Relaxed structures from a DFT study of Mo on Al's site near the interface of amorphous Al2O3 on monolayer MoS2

They can include metastable forms and reference structures, such as a clean host or a free molecule. Learned potentials proposed many of the starting structures, and made any amorphous part.

A periodic cell (Al119H16Mo33O188S64, charge +2, net moment 1 μB), relaxed in HSE06+D3(BJ):
420
Lattice="12.6898 10.9897 0 -12.6898 10.9897 0 0 0 19.6064" pbc="T T T"
S 0.445 18.174 1.542
S 0.414 1.703 1.632
S -4.319 4.441 1.558
S -1.139 4.44 1.56
S 2.018 4.437 1.579
S -5.903 7.186 1.568
S -2.739 7.193 1.562
S 0.444 7.186 1.551
S 3.622 7.176 1.557
S 6.786 7.181 1.565
S -10.648 9.927 1.567
S -7.482 9.931 1.568
S -4.32 9.931 1.569
S -1.17 9.932 1.579
S 2.036 9.931 1.571
S 5.206 9.932 1.559
S 8.37 9.932 1.56
S -9.071 12.682 1.564
S -5.902 12.682 1.563
S -2.732 12.682 1.573
S 0.423 12.696 1.621
S 3.617 12.685 1.559
S 6.785 12.683 1.558
S 9.956 12.681 1.568
S -7.489 15.424 1.563
S -4.316 15.426 1.562
S -1.139 15.427 1.562
S 2.023 15.427 1.579
S 5.2 15.427 1.558
S -2.739 18.182 1.558
S 3.626 18.169 1.554
S -1.175 20.923 1.573
Mo -2.731 3.533 3.099
Mo 0.434 3.541 3.132
Mo 3.615 3.522 3.105
Mo -4.318 6.267 3.1
Mo -1.143 6.275 3.088
Mo 2.03 6.275 3.098
Mo 5.2 6.262 3.103
Mo -9.064 9.004 3.097
Mo -5.9 9.016 3.111
Mo -2.738 9.019 3.114
Mo 0.429 9.012 3.094
Mo 3.627 9.005 3.094
Mo 6.789 9.018 3.1
Mo 9.95 9.019 3.109
Mo -10.658 11.767 3.1
Mo -7.487 11.765 3.102
Mo -4.323 11.763 3.103
Mo -1.153 11.758 3.118
Mo 2.035 11.772 3.102
Mo 5.199 11.766 3.097
Mo 8.364 11.763 3.097
Mo 11.53 11.755 3.118
Mo -5.902 14.512 3.104
Mo -2.728 14.523 3.107
Mo 0.439 14.531 3.131
Mo 3.616 14.512 3.103
Mo 6.785 14.513 3.1
Mo -4.317 17.255 3.098
Mo -1.141 17.266 3.085
Mo 2.033 17.266 3.091
Mo 5.201 17.253 3.103
Mo 0.427 20.002 3.083
S -4.318 4.436 4.641
S -1.157 4.469 4.633
S -5.903 7.18 4.643
S -2.726 7.182 4.634
S 0.442 7.186 4.633
S 3.617 7.181 4.64
S 6.787 7.184 4.636
S -10.673 9.911 4.593
S -7.491 9.933 4.644
S -1.143 9.925 4.649
S 2.027 9.917 4.601
S 5.202 9.933 4.636
S 8.367 9.936 4.646
S -9.072 12.676 4.631
S -5.905 12.681 4.643
S -2.734 12.687 4.635
S 3.62 12.678 4.632
S 6.782 12.681 4.638
S 9.947 12.69 4.63
S -7.489 15.422 4.643
S -4.316 15.429 4.645
S 2.039 15.449 4.644
S 5.202 15.422 4.641
S -1.148 15.463 4.633
S -2.725 18.173 4.628
S 0.443 18.178 4.625
S 3.617 18.168 4.638
S -1.145 20.911 4.644
S 0.439 1.69 4.652
S 2.034 4.454 4.65
S -4.32 9.935 4.652
S 0.443 12.681 4.652
H -10.894 10.701 6.596
H 1.852 10.689 6.622
H -4.341 18.104 6.681
H -4.273 7.032 6.774
H -3.608 11.889 6.813
H 8.955 12.711 6.972
H -9.502 13.294 7.179
O -1.169 3.445 7.342
H 3.137 13.307 7.348
O -1.461 14.4 7.336
O 2.189 13.653 7.402
O 2.294 2.557 7.465
O -10.492 10.862 7.458
O 2.102 10.946 7.518
O -4.189 17.994 7.627
O -0.969 6.501 7.746
O -4.096 6.909 7.714
O -3.423 12.119 7.729
O -1.091 17.463 7.657
O -2.129 20.116 7.679
O -2.14 9.103 7.765
O 9.404 12.583 7.808
O -7.613 13.062 7.781
O 4.703 13.123 7.767
O 0.687 19.807 7.787
O -0.328 0.625 7.864
O 0.734 8.856 7.912
O 1.014 16.263 7.949
O -0.534 11.639 7.984
O -6.032 15.692 8.003
O 6.665 15.666 7.971
O 3.959 15.924 7.988
Al -1.513 1.96 8.083
O 3.86 4.771 8.138
Al -1.806 12.925 8.092
Al -0.736 15.753 8.115
Al -2.455 18.508 8.145
O 2.713 18.483 8.113
Al -0.608 4.806 8.197
O 1.141 5.285 8.17
Al -2.388 7.473 8.226
Al 0.687 18.047 8.204
Al -0.69 20.848 8.227
Al -10.265 9.244 8.32
Al -0.691 9.838 8.292
Al 1.186 12.366 8.291
Al 2.346 15.203 8.291
Al 1.368 1.245 8.376
Al 0.798 7.092 8.359
O 2.712 7.581 8.395
O 4.472 9.982 8.428
O -5.915 10.61 8.363
Al -7.471 11.493 8.442
Al -7.369 14.687 8.387
Al 5.3 14.684 8.352
Al 7.084 6.26 8.499
O 5.547 7.247 8.487
O -6.951 7.351 8.546
Al 2.467 9.405 8.498
Al 2.228 3.971 8.597
Al -5.517 6.166 8.598
O -8.408 9.933 8.569
Al 5.142 11.686 8.668
Al 4.085 17.563 8.673
Al 3.959 6.416 8.761
Al -4.497 11.457 9.017
O 6.819 12.132 9.091
O 0.708 2.699 9.335
Al 5.465 8.807 9.34
Al -6.891 9.013 9.273
O 0.415 13.708 9.291
Al 8.552 12.402 9.39
O 2.274 12.146 9.692
O -1.859 1.907 9.828
O -10.264 11.889 9.826
O -2.333 13.259 9.824
O -2.577 18.148 9.841
O -1.014 4.664 9.922
O -2.51 7.109 9.915
O -1.112 15.708 9.855
O 0.206 18.234 9.928
O 2.704 14.932 10
O -0.609 20.933 10.02
O 0.267 7.241 10.063
O -10.525 9.371 10.113
O -0.6 9.827 10.089
O -5.089 12.787 10.103
O 2.81 3.66 10.24
O 6.827 9.434 10.215
O -3.307 10.838 10.203
O 9.334 11.011 10.161
O -7.329 14.523 10.203
O 5.292 14.496 10.151
O -5.195 17.454 10.202
O -5.049 6.192 10.3
O 2.142 9.697 10.269
O -7.59 11.607 10.261
O 3.815 17.295 10.437
O 3.842 6.145 10.549
O -5.647 9.232 10.542
Al -9.185 10.589 10.494
O 4.828 11.664 10.454
Al 1.785 13.595 10.57
O 8.037 13.575 10.622
Al -0.81 14.057 10.621
Al -0.756 3.037 10.736
Al -1.158 17.287 10.69
Al 1.834 2.297 10.791
Al -1.101 6.243 10.769
O -8.031 8.791 10.779
Al 11.149 11.275 10.787
Al 6.196 12.996 10.81
O 4.631 8.608 10.877
Al -1.595 10.959 10.93
Al 3.138 11.188 10.915
Al -6.721 13.008 10.905
Al 0.547 19.745 10.852
Al 0.647 8.758 10.958
Al 4.051 15.579 11.047
Al 8.205 10.092 11.092
Al 4.056 4.477 11.197
Mo -3.662 13.76 11.196
Al -3.732 18.108 11.237
Al -3.671 7.056 11.327
O -4.655 15.138 11.318
O -0.072 1.18 11.42
Al -4.294 9.98 11.419
O -0.446 12.208 11.375
Al -5.835 16.545 11.548
Al 3.412 18.67 11.529
Al 3.483 7.537 11.637
Al 5.644 9.959 11.743
Al -5.814 5.615 11.764
O 9.126 8.788 11.831
O 0.6 14.268 11.771
O 0.642 3.307 11.903
Al -6.89 9.824 11.872
O -3.309 8.674 11.955
O 7.045 11.16 12.008
O -2.019 14.382 12.025
O -2.46 17.134 12.008
O -2.064 3.394 12.09
O -2.416 6.075 12.072
O 1.834 7.878 12.137
O 2.56 12.701 12.071
Al 8.866 14.11 12.053
O 1.734 18.917 12.091
O -5.511 11.009 12.243
O -0.132 16.688 12.204
O -0.079 5.724 12.312
O -8.635 10.488 12.271
O 5.328 16.028 12.269
O -0.671 19.396 12.266
O 5.503 4.852 12.354
O -0.512 8.501 12.424
O 3.94 10.424 12.387
O -10.078 12.747 12.379
O 10.59 10.827 12.484
O 2.874 15.423 12.54
O -2.249 10.739 12.579
O -6.753 13.285 12.645
O 5.857 13.309 12.572
O -4.9 17.525 12.633
O 2.942 4.472 12.706
O -4.893 6.772 12.722
O 7.707 15.294 12.656
Al 0.659 12.628 12.788
O -3.848 12.859 12.867
Al 0.714 1.661 12.956
Al 0.987 15.469 13.046
Al -1.815 15.874 13.038
Al -2.146 20.106 13.013
Al -1.743 4.852 13.12
Al 0.429 18.162 13.083
Al 1.025 4.5 13.165
Al 0.521 7.182 13.185
O 6.242 8.992 13.164
Al -2.022 9.054 13.24
O 8.786 12.795 13.188
O 3.975 18.196 13.225
O 4.09 7.126 13.29
O -6.466 8.899 13.296
Al -9.572 11.044 13.618
O 1.334 11.069 13.612
Al -2.388 12.119 13.642
Al -5.601 12.217 13.637
Al 7.055 12.272 13.581
Al 3.16 13.741 13.563
O -11.339 11.09 13.735
Al 10.306 12.078 13.673
Al 6.062 14.833 13.65
Al 3.129 2.81 13.777
Al 3.089 10.861 13.799
Al -6.745 14.793 13.861
Al 3.378 16.637 13.915
O -0.721 12.563 14.04
O -0.722 1.609 14.115
Al -4.594 5.721 14.104
Al 3.409 5.662 14.073
Al 4.913 8.431 14.149
O 1.432 13.898 14.071
O 1.537 16.885 14.089
O 1.594 5.927 14.211
Al -7.875 8.421 14.206
O -3.191 15.759 14.208
Al -4.57 16.879 14.188
O 1.429 2.976 14.275
O -3.081 4.786 14.32
O -0.568 15.362 14.253
O -0.528 4.414 14.382
O 9.439 8.618 14.441
O 4.291 14.91 14.418
O 4.29 3.958 14.625
O -3.242 8.623 14.574
O 3.662 12.316 14.599
O -0.611 18.185 14.611
O -0.531 7.22 14.699
Al 7.462 9.221 14.743
O -9.113 9.62 14.75
O -8.936 12.342 14.656
Al -5.31 9.157 14.841
O -1.068 9.823 14.849
O 6.894 10.946 14.774
O -5.726 13.62 14.796
O 6.826 13.632 14.786
O -6.058 16.213 14.756
O 6.522 16.263 14.769
O 3.626 9.529 14.86
O -5.833 10.928 14.86
O -1.022 20.783 14.857
Al 0.232 10.988 14.99
Al -12.468 11.003 15.06
O -3.061 11.534 15.112
O 9.761 11.474 15.192
Al -0.128 13.861 15.331
Al -0.153 2.881 15.446
O 6.019 8.299 15.486
O -6.783 8.317 15.57
Al 0.016 16.674 15.597
Al -0.018 5.699 15.729
O -4.309 6.583 15.736
O 3.63 16.928 15.71
O 3.742 6.057 15.783
O -4.242 17.61 15.77
Al -2.585 18.199 15.759
Al -2.694 7.222 15.871
Al -0.167 19.41 15.925
Al -0.173 8.411 16.018
O 1.128 9.648 16.03
Al -2.707 9.877 15.988
Al 10.031 9.865 16.004
Al -2.845 15.375 15.958
Al -2.838 4.398 16.052
O -1.94 13.858 16.145
O 1.104 20.67 16.139
O 0.487 12.309 16.172
Al 4.361 15.377 16.183
O 0.465 1.322 16.265
O -1.933 2.879 16.264
Al 4.042 12.474 16.343
O -1.74 16.701 16.295
O -1.768 5.764 16.413
Al -9.842 9.599 16.35
Al 2.845 9.587 16.442
O -4.477 9.675 16.447
O 8.239 9.682 16.38
Al -8.627 12.437 16.396
O 0.624 15.146 16.422
Al 4.232 4.483 16.549
Al 6.969 13.782 16.547
O 0.582 4.179 16.588
Al -5.675 5.537 16.579
Al 7.035 11.061 16.612
Al -2.905 12.461 16.61
Al -5.708 13.77 16.596
Al -5.644 16.502 16.603
O 0.927 18.026 16.551
O 0.94 7.027 16.716
Al -5.671 11.049 16.691
Al 9.808 12.433 16.663
O 3.3 14.042 16.735
O -1.791 19.4 16.745
O 3.284 2.97 16.823
O -4.418 4.167 16.774
O -1.809 8.442 16.784
O 5.687 12.338 16.837
O -4.39 15.151 16.773
O -6.975 12.364 16.89
Al 2.651 6.699 17.045
O -6.837 15.114 17.015
O 5.837 15.109 16.997
Al 2.607 17.66 17.008
O 2.962 11.239 17.132
O 8.114 12.472 17.107
Al -7.205 8.117 17.244
Al 5.544 8.128 17.167
O -9.117 8.212 17.214
O -9.7 11.198 17.158
O -4.564 12.469 17.158
O 3.603 8.232 17.305
O -2.125 11.072 17.348
O 10.54 11.038 17.46
Al 1.934 14.862 17.547
Al 1.915 3.769 17.615
O 6.25 6.672 17.637
Al 1.327 11.844 17.62
O -6.448 6.674 17.671
O 5.954 9.822 17.678
Al -11.347 11.756 17.66
O -6.768 9.82 17.756
O 2.901 5.186 17.919
H -1.369 10.91 17.941
H 11.307 10.908 18.043
O 2.626 16.323 18.087
H 5.467 10.249 18.387
H -7.236 10.238 18.483
O 0.306 10.815 18.533
O 1.489 13.409 18.506
O 1.492 2.337 18.578
O -12.358 10.825 18.692
H 0.534 20.933 18.995
H 0.566 10.27 19.273
H 1.001 13.414 19.344
H 0.963 2.313 19.394

A periodic cell (Al119H16Mo33O188S64, charge +1, net moment 2 μB), relaxed in HSE06+D3(BJ):
420
Lattice="12.6898 10.9897 0 -12.6898 10.9897 0 0 0 19.6064" pbc="T T T"
S 0.422 1.671 1.636
S -4.314 4.407 1.564
S -1.133 4.407 1.565
S 2.025 4.405 1.586
S 3.629 7.143 1.564
S 6.792 7.148 1.572
S -5.898 7.153 1.574
S -2.733 7.161 1.566
S 0.451 7.154 1.556
S -10.641 9.893 1.574
S -7.477 9.898 1.574
S -4.315 9.898 1.573
S -1.164 9.902 1.582
S 2.044 9.898 1.577
S 5.212 9.899 1.567
S 8.377 9.898 1.567
S -9.065 12.648 1.57
S -5.898 12.649 1.57
S 9.962 12.648 1.573
S -2.726 12.65 1.579
S 0.429 12.666 1.627
S 3.623 12.653 1.567
S 6.79 12.65 1.565
S -7.483 15.391 1.57
S -4.31 15.394 1.569
S -1.132 15.395 1.572
S 2.028 15.395 1.589
S 5.205 15.394 1.566
S -2.731 18.148 1.567
S 0.451 18.14 1.552
S 3.631 18.136 1.562
S -1.167 20.889 1.579
Mo -2.724 3.501 3.103
Mo 0.44 3.508 3.138
Mo 3.62 3.489 3.112
Mo -4.312 6.234 3.105
Mo -1.137 6.243 3.092
Mo 2.036 6.243 3.104
Mo 5.205 6.229 3.11
Mo -9.058 8.971 3.105
Mo -5.894 8.984 3.115
Mo -2.732 8.987 3.118
Mo 0.435 8.98 3.098
Mo 3.633 8.972 3.101
Mo 6.796 8.985 3.107
Mo 9.957 8.986 3.116
Mo -10.652 11.733 3.107
Mo -7.483 11.732 3.11
Mo -4.318 11.729 3.108
Mo -1.147 11.726 3.124
Mo 2.04 11.739 3.109
Mo 5.205 11.732 3.104
Mo 8.371 11.73 3.103
Mo 11.538 11.723 3.123
Mo -5.897 14.479 3.112
Mo -2.723 14.491 3.114
Mo 0.445 14.498 3.14
Mo 3.622 14.479 3.112
Mo 6.791 14.48 3.107
Mo -4.311 17.222 3.106
Mo -1.135 17.232 3.096
Mo 2.039 17.233 3.101
Mo 5.207 17.22 3.11
Mo 0.434 19.968 3.091
S -4.311 4.405 4.646
S -1.151 4.438 4.638
S -5.896 7.149 4.649
S 3.622 7.148 4.647
S -2.72 7.151 4.638
S 0.446 7.155 4.637
S 6.792 7.152 4.643
S -10.666 9.878 4.601
S 2.031 9.883 4.607
S 5.208 9.9 4.643
S -9.068 12.642 4.639
S -5.899 12.648 4.65
S 3.626 12.644 4.64
S 6.789 12.648 4.645
S -2.73 12.656 4.639
S 9.955 12.657 4.635
S -1.144 15.427 4.646
S 5.209 15.39 4.649
S -2.719 18.141 4.637
S 0.449 18.145 4.635
S 3.624 18.136 4.647
S 0.445 1.657 4.657
S 2.04 4.421 4.657
S -7.484 9.899 4.65
S -4.314 9.901 4.657
S -1.137 9.892 4.653
S 8.373 9.903 4.652
S 0.449 12.648 4.66
S -7.484 15.389 4.65
S -4.311 15.396 4.653
S 2.045 15.416 4.654
S -1.138 20.879 4.65
H -10.952 10.683 6.611
H 1.849 10.661 6.634
H -4.331 18.069 6.693
H -4.291 7.058 6.782
H -3.653 12.124 6.797
H 8.946 12.691 6.981
H -9.503 13.275 7.227
O -1.177 3.434 7.347
H 3.173 13.296 7.352
O 2.223 13.635 7.399
O -1.476 14.358 7.387
O 2.281 2.543 7.475
O -10.528 10.846 7.46
O 2.142 10.927 7.513
O -4.183 17.948 7.637
O -0.977 6.491 7.744
O -4.105 6.916 7.716
O -2.119 9.086 7.716
O -3.41 12.129 7.728
O -1.088 17.406 7.68
O -2.135 20.062 7.695
O 9.405 12.564 7.811
O -7.666 13.048 7.762
O 4.73 13.105 7.78
O 0.672 19.776 7.79
O -0.348 0.601 7.873
O 0.746 8.848 7.901
O -0.471 11.612 7.938
O -6.057 15.67 7.954
O 6.667 15.662 7.982
O 3.958 15.902 8.01
O 1.018 16.229 7.983
Al -1.516 1.949 8.093
O 3.845 4.766 8.126
Al -1.76 12.857 8.12
O 2.701 18.462 8.127
Al -0.617 4.8 8.198
O 1.131 5.279 8.165
Al -2.39 7.476 8.221
Al -0.727 15.699 8.165
Al 0.683 18.014 8.22
Al -2.452 18.452 8.168
Al -0.705 20.817 8.238
Al -10.281 9.227 8.325
Al -0.682 9.824 8.272
O -5.961 10.578 8.326
Al 1.234 12.347 8.298
Al 2.347 15.166 8.33
Al 1.349 1.232 8.386
Al 0.798 7.088 8.358
O 2.716 7.572 8.387
O 4.493 9.966 8.432
Al -7.5 11.488 8.447
Al -7.386 14.67 8.377
Al 5.31 14.671 8.37
Al 7.083 6.214 8.505
O 5.551 7.221 8.494
O -6.966 7.34 8.54
Al 2.479 9.392 8.503
Al 2.224 3.972 8.591
Al -5.523 6.169 8.605
O -8.443 9.924 8.56
Al 5.162 11.667 8.687
Al 4.076 17.544 8.687
Al 3.957 6.405 8.766
Al -4.545 11.452 8.973
O 6.841 12.121 9.107
O 0.677 2.681 9.342
Al 5.473 8.781 9.345
Al -6.914 9.011 9.251
O 0.469 13.697 9.296
Al 8.576 12.392 9.408
O 2.345 12.138 9.686
O -1.88 1.899 9.836
O -10.284 11.885 9.83
O -1.02 4.667 9.923
O -2.512 7.124 9.912
O -2.133 12.965 9.909
O -1.123 15.633 9.9
O -2.566 18.079 9.86
O 0.2 18.205 9.94
O -5.177 12.783 9.981
O 2.731 14.903 10.031
O -0.621 20.91 10.028
O 0.255 7.26 10.055
O -10.554 9.372 10.109
O -0.634 9.865 10.061
O -3.364 10.795 10.13
O 2.781 3.672 10.239
O 6.832 9.416 10.212
O 9.344 10.984 10.165
O -7.374 14.526 10.185
O 5.313 14.476 10.167
O -5.185 17.389 10.196
O -5.042 6.197 10.302
O 2.138 9.697 10.266
O -7.62 11.602 10.26
O 3.806 6.147 10.546
O -5.679 9.206 10.525
Al -9.205 10.58 10.497
O 4.863 11.627 10.479
O 3.822 17.28 10.453
Al 1.81 13.555 10.593
O 8.055 13.565 10.635
Al -0.763 3.032 10.736
Al -0.763 13.996 10.686
Al -1.145 17.23 10.719
Al 1.83 2.299 10.791
Al -1.104 6.253 10.763
O -8.061 8.789 10.766
Al -1.581 11.132 10.817
Al 11.144 11.256 10.797
Al 6.222 12.979 10.822
O 4.627 8.606 10.875
Al 0.615 8.793 10.947
Al 3.161 11.167 10.93
Al -6.715 13.023 10.882
Al 0.542 19.722 10.857
Al 8.211 10.058 11.085
Al 4.069 15.565 11.067
Al 4.049 4.482 11.192
Mo -3.659 13.584 11.208
Al -3.737 18.028 11.244
Al -3.665 7.084 11.333
O -0.095 1.166 11.435
Al -4.322 9.987 11.364
O -0.225 12.144 11.382
O -4.7 15.033 11.357
Al -5.774 16.403 11.53
Al 3.417 18.657 11.543
Al 3.472 7.541 11.636
Al 5.656 9.954 11.738
Al -5.793 5.614 11.767
O 9.122 8.734 11.801
O 0.658 14.269 11.794
O 0.635 3.295 11.905
Al -6.903 9.831 11.85
O -3.326 8.712 11.952
O 7.073 11.144 12.011
O -2.436 17.094 12.044
O -2.055 3.406 12.085
O -2.412 6.089 12.071
O 1.821 7.891 12.13
O 2.619 12.695 12.093
Al 8.885 14.105 12.064
O -1.95 14.254 12.107
O 1.739 18.911 12.1
O -5.534 11.019 12.197
O -0.09 16.681 12.204
O 5.484 4.852 12.35
O -0.075 5.721 12.304
O -8.652 10.47 12.274
O 5.356 16.02 12.276
O -0.669 19.384 12.276
O -0.525 8.503 12.405
O 3.957 10.401 12.404
O -10.087 12.739 12.376
O -2.203 10.835 12.495
O 10.581 10.79 12.494
O -6.796 13.271 12.637
O 5.89 13.299 12.584
O 2.905 15.431 12.568
O -4.901 17.478 12.618
O -4.957 4.306 12.662
O 2.933 4.467 12.704
O -4.882 6.778 12.725
Al 0.732 12.616 12.822
O -3.893 12.828 12.949
Al 0.716 1.649 12.958
Al -1.833 15.776 13.037
Al -2.18 20.057 12.962
Al -1.727 4.862 13.111
Al 1.008 15.471 13.06
Al 0.432 18.152 13.094
Al 1.031 4.495 13.158
Al 0.512 7.19 13.168
O 6.259 8.988 13.163
Al -2.017 9.142 13.181
O 8.816 12.785 13.193
O 3.989 18.193 13.238
O 4.078 7.133 13.291
O -6.46 8.909 13.275
Al -9.566 11.036 13.626
Al -5.596 12.225 13.611
Al -2.354 12.183 13.617
Al 7.084 12.261 13.587
Al 3.2 13.743 13.58
O -11.331 11.079 13.746
O 1.391 11.07 13.661
Al 10.322 12.045 13.686
Al 6.096 14.829 13.658
Al 3.135 2.804 13.768
Al 3.135 10.863 13.824
Al -6.752 14.787 13.837
Al 3.39 16.64 13.936
O -0.713 1.596 14.126
Al -4.566 5.725 14.101
Al 3.413 5.66 14.067
Al 4.93 8.422 14.144
O -0.666 12.552 14.063
O 1.478 13.902 14.099
O 1.551 16.889 14.112
O 1.592 5.924 14.212
Al -7.853 8.429 14.2
O -3.185 15.708 14.226
Al -4.558 16.835 14.168
O 1.435 2.966 14.273
O -3.057 4.787 14.318
O -0.543 15.359 14.265
O -0.514 4.409 14.374
O 9.461 8.625 14.43
O 4.333 14.907 14.431
O -3.217 8.656 14.54
O 4.284 3.959 14.623
O 3.713 12.32 14.618
O -0.598 18.195 14.631
O -0.528 7.215 14.692
Al 7.482 9.208 14.745
O -8.935 12.339 14.658
Al -5.274 9.163 14.813
O -9.093 9.619 14.762
O -1.028 9.823 14.822
O -5.805 10.928 14.836
O 6.917 10.939 14.78
O -5.758 13.618 14.792
O 6.863 13.627 14.794
O -6.056 16.203 14.755
O 6.556 16.261 14.777
O 3.657 9.527 14.882
O -0.996 20.799 14.933
Al 0.248 11.009 15.001
Al -12.442 11.007 15.086
O -2.989 11.533 15.096
O 9.771 11.471 15.21
Al -0.097 13.864 15.345
Al -0.133 2.881 15.443
O 6.037 8.29 15.484
O -6.749 8.313 15.553
Al 0.034 16.674 15.603
Al 0.017 5.701 15.712
O -4.264 6.595 15.718
O 3.649 16.917 15.731
O -4.218 17.6 15.737
Al -2.557 18.189 15.738
O 3.755 6.058 15.779
Al -2.638 7.225 15.819
Al -2.803 4.403 16.05
Al -0.151 8.421 15.996
Al -2.679 9.881 15.962
Al 10.058 9.859 16.015
Al -2.829 15.368 15.97
Al -0.152 19.417 15.951
O 1.144 9.661 16.063
O 0.512 12.318 16.2
O -1.911 13.858 16.162
Al 4.403 15.373 16.189
O 1.135 20.674 16.182
O 0.495 1.331 16.278
O -1.906 2.879 16.272
O -1.722 16.692 16.299
O -1.732 5.764 16.406
Al -9.81 9.596 16.366
O -4.45 9.681 16.428
O 8.261 9.673 16.384
Al -8.605 12.438 16.392
Al 4.072 12.475 16.361
O 0.652 15.151 16.437
Al 4.248 4.479 16.531
Al 2.864 9.587 16.454
O 0.606 4.18 16.581
Al -5.631 5.544 16.576
Al 7.064 11.058 16.615
Al -2.874 12.452 16.596
Al -5.696 13.772 16.581
Al 7.003 13.783 16.555
Al -5.63 16.5 16.588
O 0.947 18.03 16.568
O 0.965 7.034 16.7
Al -5.642 11.051 16.665
Al 9.833 12.435 16.673
O 3.304 2.967 16.828
O -4.381 4.173 16.778
O -1.784 8.448 16.76
O 3.337 14.049 16.756
O -4.379 15.151 16.777
O -1.789 19.38 16.76
O 5.718 12.339 16.852
O -6.955 12.356 16.889
Al 2.67 6.699 17.042
O -6.826 15.114 17.017
O 5.877 15.113 17.009
Al 2.626 17.659 17.025
O -4.539 12.471 17.129
O 8.141 12.472 17.121
Al -7.166 8.118 17.229
Al 5.565 8.125 17.164
O -9.082 8.206 17.221
O -9.667 11.198 17.173
O 2.992 11.239 17.151
O 3.624 8.23 17.316
O -2.105 11.065 17.351
O 10.556 11.041 17.484
Al 1.934 3.768 17.612
O 6.28 6.673 17.635
Al 1.355 11.842 17.637
Al 1.963 14.867 17.558
O -6.403 6.682 17.667
O -6.737 9.821 17.741
O 5.976 9.819 17.678
Al -11.318 11.752 17.668
O 2.913 5.188 17.92
H -1.356 10.904 17.95
H 11.33 10.925 18.057
O 2.635 16.332 18.117
H -7.236 10.257 18.435
H 5.469 10.256 18.365
O 1.525 13.412 18.522
O 1.514 2.339 18.586
O 0.333 10.837 18.578
O -12.321 10.836 18.726
H 0.519 20.905 18.924
H 0.612 10.225 19.255
H 0.978 2.317 19.395
H 1.023 13.421 19.35
